First-principles data

HSE12 predicts that the (100) facet of MgGa₂SiAs₄ in I4̄2m (thickness t = 8.7 Å) has a work function of 4.1 eV.
HSE gives the (101̄0) facet of Ti₂Ge in P6̄2m (thickness t = 6.0 Å) a work function of 4.0 eV.
r2SCAN+SOC gives the (001) facet of TaNb₂W₈ in C2/m (thickness t = 6.9 Å) a work function of 3.8 eV.
HSE12s gives the (010) facet of Y₆AsSe₅ in C2/m (thickness t = 6.0 Å) a work function of 2.6 eV.
GGA-PBEsol gives the (110) facet of RhNiAl₂ in Fm3̄m (thickness t = 12.4 Å) a work function of 4.9 eV.
GGA-PBEsol predicts that the (001) surface of Ta2W in I4/mmm (14.6 Å film) has a work function of 4.1 eV.
HISS gives the (010) facet of TaMoSi in Ima2 (thickness t = 12.0 Å) a work function of 3.8 eV.
r2SCAN+SOC gives the (112̄0) facet of ScPdGa in P6̄m2 (thickness t = 13.1 Å) a work function of 4.3 eV.